Task: estimate the r²SCAN+rVV10 with HSE06 band edges result for SrBi$_2$O$_4$ [C2/m].
Answer: p-type pinning energy E$_{pin}$(p) − E$_{VBM}$ 1.14 eV

Task: estimate the r2SCAN result for a (1 1 2) slab of HfTiO$_4$ [I4$_1$/a] (O-terminated, with 2 O beneath, from the bulk band edges).
Answer: valence band maximum below the vacuum level 7.19 eV

Q: What does HSE06 give for the (01-12) surface of KIrF6 [R-3] (ending in F over F, from the bulk band edges)?
A: The electron affinity is 6.62 eV.

Q: What does r2SCAN give for a (0 1 0) slab of LaBN$_2$ [P$\bar{1}$] (N-terminated, with N and La$_2$B$_2$N beneath, from the bulk band edges)?
A: The valence band maximum below the vacuum level is 4.54 eV.

Q: What does r²SCAN+rVV10 with HSE06 band edges give for an O$_{Te}$ center in Te-I?
A: The (−2/0) thermodynamic transition level above the valence band edge is 0.41 eV and the (−2/0) thermodynamic transition level below the conduction band edge is 0.20 eV.

Task: estimate the r2SCAN result for a (1 1 0) slab of spinel ZnSc$_2$Se$_4$ (terminated by half a layer of ScSe$_2$, with ZnScSe$_2$ beneath).
Answer: specific surface energy 0.80 J/m^2

Q: What does r²SCAN with HSE06 band edges give for Cl on O's site in orthorhombic-I ZrO2 [Pbca] (site 8c at 0.13 0.71 0.37) (remark: further charges may be stable)?
A: The ZPL for capture of a valence-band hole (initial charge state 0) is 4.77 eV, the d$_{FC}$ (hole capture, initial charge state 0) is 0.76 eV, the mean phonon energy E$_{ph}$ for capture of a hole by the 0 charge state is 66 meV, the lower bound on the electron–phonon coupling strength (Huang–Rhys S) for hole capture at defect charge 0 is 11.6, the crossing-point barrier for nonradiative multiphonon hole capture by the center in charge state 0 is 5.30 eV and the peak emission energy E$_{em}$ for hole capture at charge 0 (if radiative) is 4.01 eV.

Q: What does r2SCAN give for a (1 1 2) slab of BaPdF$_4$ [I4/mcm] (F-terminated, with 2 F beneath, from the bulk band edges)?
A: The electron affinity is 4.58 eV.

Q: What does r2SCAN give for a (0 0 1) slab of T′-phase La$_2$CuO$_4$ (terminated by half a layer of CuO$_2$, with La beneath)?
A: The specific surface energy is 1.17 J/m^2.

Task: estimate the r2SCAN result for a (0 0 1) slab of Cs$_2$Li$_2$GeO$_4$ [P$\bar{1}$] (Cs-terminated, with O beneath).
Answer: mean in-plane tensile surface stress 0.7 N/m

Q: What does r2SCAN give for a dilute solid solution of aluminum in Sc$_2$Co$_{21}$B$_6$ [Fm$\bar{3}$m] (remark: it replaces Sc)?
A: The dissolution energy at saturation is -0.13 eV and the relaxation volume ΔV$_{rel}$ is -5.5 Å³ per solute atom.

Q: What does r2SCAN give for a (0 1 0) slab of Ti$_3$ZnO [Cmcm] (terminated by half a layer of O, with Ti beneath)?
A: The work function is 3.92 eV.

Task: estimate the HSE06 result for the (010) surface of Ga2Ge2O7 [P21/c] (ending in O over O and Ga, from the bulk band edges).
Answer: valence band maximum below the vacuum level 9.09 eV

Task: estimate the r2SCAN result for the (0001) surface of LaPt2B [P6222] (ending in half a plane of B over LaPt2).
Answer: work function 3.47 eV

Task: estimate the r2SCAN result for a (1 0 1) slab of LaPdSn [Pnma] (La-terminated, with LaPdSn beneath).
Answer: work function 2.81 eV

Task: estimate the r²SCAN with HSE06 band edges result for Pt on Ge's site in zinc-blende GeSi [F-43m] (in the growth that favours it most).
Answer: E$_{form}$ (E$_F$ at midgap) 1.29 eV

Task: estimate the r²SCAN with HSE06 band edges result for F on Se's site in Zn3BeSe4 [P-43m].
Answer: (−1/+1) thermodynamic transition level above the valence band edge 1.88 eV and (−1/+1) thermodynamic transition level below the conduction band edge 1.11 eV

Task: estimate the r2SCAN result for a neutral Va$_{S}$ center in chalcopyrite CuInS$_2$ [I$\bar{4}$2d] (S-rich).
Answer: formation energy before relaxation 3.39 eV and total magnetic moment change ΔM 0.0 μB

Task: estimate the r2SCAN result for a (10$\bar{1}$1) slab of C40 TiSi$_2$ [P6$_2$22] (terminated by half a layer of Si, with Si beneath).
Answer: specific surface energy 1.60 J/m^2

Task: estimate the HSE06 result for a (2 1 0) slab of cubic perovskite BaZrO$_3$ (terminated by half a layer of BaO, with ZrO$_2$ beneath, from the bulk band edges).
Answer: electron affinity 0.70 eV

Task: estimate the r2SCAN result for the (B$_{Si}$ + Ga$_{Si}$) complex in α-quartz SiO$_2$ [P3$_2$21] (remark: the host may rearrange around B_Si–Ga_Si(0)).
Answer: acceptor ionization energy (−1/0) 0.94 eV

Task: estimate the r²SCAN+rVV10 result for a (1 0 0) slab of GaBr$_2$ [Pnna] (Ga-terminated, with half a layer of Br and 2 Br beneath).
Answer: mean in-plane tensile surface stress 0.0 N/m

Task: estimate the r2SCAN result for a dilute solid solution of antimony in CrNiSi [Pnma] (remark: it replaces Si; with a chemical potential of -0.9 eV for the replaced atom).
Answer: heat of solution ΔH$_{sol}$ from the pure element 0.69 eV

Q: What does r²SCAN+rVV10 give for a neutral Va$_{Bi}$ center in Bi$_3$Se$_4$ [R$\bar{3}$m] (Wyckoff 3a, (x, y, z) = (0, 0, 0), Bi-rich chemical potentials)?
A: The formation energy before relaxation is -0.63 eV.

Task: estimate the HSE06 result for an Er$_{Sb}$ center in SbAs$_3$Se$_6$ [P2$_1$/m] (remark: 4f levels left out).
Answer: (0/+2) thermodynamic transition level above the valence band edge 0.24 eV and (0/+2) thermodynamic transition level below the conduction band edge 0.71 eV

Task: estimate the r2SCAN result for the (C$_{Si}$ + Ti$_{Si}$) complex in 4H-SiC.
Answer: association energy (positive if bound) for C$_{Si}^{0}$ + Ti$_{Si}^{0}$ -> (C$_{Si}$-Ti$_{Si}$)$^{0}$ 0.08 eV and association energy (positive if bound) for C$_{Si}^{0}$ + Ti$_{Si}^{-1}$ -> (C$_{Si}$-Ti$_{Si}$)$^{-1}$ 0.29 eV

Task: estimate the r2SCAN result for a (0 0 1) slab of CaAgVO$_4$ [Pnma] (terminated by half a layer of O, with half a layer of O, Ag, V, 2 O, Ca, Ca, 2 O, V, Ag and 2 O beneath).
Answer: specific surface energy 0.61 J/m^2

Q: What does r2SCAN give for a (1 1 0) slab of Mg$_2$C [Fm$\bar{3}$m] (Mg$_2$C-terminated, with Mg$_2$C beneath)?
A: The out-of-plane displacement of outer magnesium atoms (positive away from the slab centre) is 0.02 Å and the out-of-plane displacement of outer carbon atoms (positive away from the slab centre) is -0.14 Å.

Q: What does r²SCAN+rVV10 give for BiPCl [C2/m]?
A: The energy above the convex hull is 0.0 meV atom⁻¹, the cohesive energy is 3.02 eV per atom, the ρ is 5.74 g/cm3 and the spin-orbit-corrected formation energy per atom is -0.482 eV per atom.

Q: What does HSE06 give for the (Al$_{Hf}$ + F$_{O}$) complex in ferroelectric orthorhombic HfO$_2$ (remark: the host may rearrange around Al_Hf–F_O(+2); shallow levels aren't counted)?
A: The maximum stable charge is 2 e.

Task: estimate the r²SCAN+rVV10 result for a neutral Va$_{S}$ center in SiS [Cmc2$_1$] (S-rich).
Answer: energy of formation 2.33 eV

Task: estimate the r2SCAN result for a self-trapped electron in Ba4Sb6O19 [I23] (remark: no self-trapped carrier was found).
Answer: energy gain upon self-trapping 0.00 eV